- GaNbGe (space group P3212): r2SCAN+rVV10 formation energy -0.32 eV/atom
- WZnMgO5 (space group C2/c): r2SCAN formation energy -2.25 eV/atom
- Nb16CrBa7O48 (space group Pm): r2SCANh formation energy -3.06 eV/atom
- Bi2Au5Cu17 (space group I4/mmm): r2SCAN formation energy 0.00 eV/atom
- Li7BiSe2 (space group C2/m): r2SCAN formation energy -1.06 eV/atom
- ScMnSm2O6 (space group P21/c): r2SCAN+U formation energy -3.43 eV/atom
- Sr3GeO6 (space group Cmc21): r2SCAN+rVV10 formation energy -2.55 eV/atom
- SnSbSe2S2 (space group P-3m1): r2SCAN+rVV10 formation energy -0.31 eV/atom
- TiTaVCo3Ge2Bi (space group Cm): r2SCAN formation energy -0.31 eV/atom
- ordered W0.875Mo0.125 (space group R-3m): r2SCAN formation energy 0.00 eV/atom
- Nb8KO14 (space group Pbam): r2SCAN formation energy -2.67 eV/atom
- WAgBa3O6F (space group P21): r2SCAN formation energy -2.71 eV/atom